Calculated properties

According to TM, the (0001) surface of Rh2Pt (P-3m1) (19.9 Å film) has a density of states within about 0.2 eV of the Fermi level of 1.673 states/eV per atom.
At the DFT (r2SCAN) level, LaTiGe(100) (P4/nmm, tetragonal) (6.2 Å thick) shows a density of states within about 0.2 eV of the Fermi level of 0.817 states/eV per atom, a spin polarisation near the Fermi level of -25.30 % and a largest spin moment on one atom of 0.846 μB.
According to DFT (r2SCAN), Sc₅CN₄(110) (I4/m, tetragonal) (10.1 Å thick) has a density of states within about 0.2 eV of the Fermi level of 0.292 states/eV per atom.
According to DFT (r2SCAN), a film with its surfaces parallel to the (11-20) planes of SrAl₂H₂ (roughly 14 Å in thickness, outermost H sites occupied by F) has a density of states within about 0.2 eV of the Fermi level of 0.218 states/eV per atom.
At the DFT (r2SCAN) level, MgRh₂Si(110) (Fm-3m, cubic) (6.3 Å thick) shows a density of states within about 0.2 eV of the Fermi level of 0.469 states/eV per atom.
According to hybrid DFT (HSE06), SrLaAu3 (Cmcm) has a density of states within about 0.2 eV of the Fermi level of 0.446 states/eV per atom.
According to mBEEF, MgZr₂Pt (P4mm, tetragonal) has a density of states within about 0.2 eV of the Fermi level of 0.494 states/eV per atom and a mean Fermi velocity of 5.056 10⁵ m/s.
At the DFT (r2SCAN) level, the (010) surface of MnFe3PtNi3 (Imm2) (9.0 Å film) shows a density of states within about 0.2 eV of the Fermi level of 0.652 states/eV per atom, a spin polarisation near the Fermi level of -50.73 % and a largest spin moment on one atom of 4.239 μB.